Simulation summary

Task: estimate the DFT (LDA) result for CuRh<sub>2</sub> (P-3m1).
Answer: density of electronic states g(E) within roughly 0.2 eV on either side of the Fermi level 1.109 states/eV per atom and average Fermi velocity 3.993 10⁵ m/s

Task: estimate the DFT (LDA) result for Ti<sub>2</sub>WPt (Fm-3m) (remark: doubtful).
Answer: density of electronic states g(E) within roughly 0.2 eV on either side of the Fermi level 0.327 states/eV per atom

Q: What does DFT-HSE06 give for ScCo<sub>2</sub>Hf (Fm-3m)?
A: The density of electronic states g(E) within roughly 0.2 eV on either side of the Fermi level is 0.346 states/eV per atom, the spin polarization near the Fermi level is 46.05 % and the largest local spin magnetic moment μ<sub>spin</sub> is 1.506 Bohr magnetons.

Q: What does DFT-r2SCAN give for AlCuZn<sub>2</sub> (P6<sub>3</sub>/mmc)?
A: The density of electronic states g(E) within roughly 0.2 eV on either side of the Fermi level is 0.285 states/eV per atom.

Q: What does HISS give for Ga<sub>4</sub>NP<sub>2</sub>Sb (P3m1) (under uniaxial strain of -2% in the [1-100] direction)?
A: The density of electronic states g(E) within roughly 0.2 eV on either side of the Fermi level is 0.055 states/eV per atom, the E(ε) − E(0) is 2.058 meV/atom and the uniaxial normal stress (compression negative) is -2.195 GPa.

Task: estimate the r2SCAN+SOC result for HfInSn (Cmcm).
Answer: density of electronic states g(E) within roughly 0.2 eV on either side of the Fermi level 0.455 states/eV per atom

Task: estimate the M11-L result for TaPd<sub>2</sub>P<sub>2</sub> (P-3m1) (at the lattice parameters of ZrPd<sub>2</sub>P<sub>2</sub>).
Answer: density of electronic states g(E) within roughly 0.2 eV on either side of the Fermi level 0.532 states/eV per atom

Q: What does rVV10 give for Ti<sub>2</sub>PtSSe<sub>5</sub> (P3m1) (at 4 GPa)?
A: The density of electronic states g(E) within roughly 0.2 eV on either side of the Fermi level is 0.298 states/eV per atom.

Task: estimate the PBEsol+SOC result for NbNi<sub>2</sub>Cu (P4/mmm).
Answer: density of electronic states g(E) within roughly 0.2 eV on either side of the Fermi level 1.069 states/eV per atom

Q: What does vdW-DF2 give for SrLaCu2P2 (P-3m1)?
A: The density of electronic states g(E) within roughly 0.2 eV on either side of the Fermi level is 0.346 states/eV per atom.

Task: estimate the vdW-DF3-opt2 result for Y<sub>3</sub>RuAu<sub>2</sub> (P4/mmm).
Answer: density of electronic states g(E) within roughly 0.2 eV on either side of the Fermi level 0.621 states/eV per atom

Q: What does DFT (LDA) give for Mo<sub>2</sub>Nb<sub>2</sub>CN<sub>3</sub> (Pmm2)?
A: The density of electronic states g(E) within roughly 0.2 eV on either side of the Fermi level is 0.274 states/eV per atom.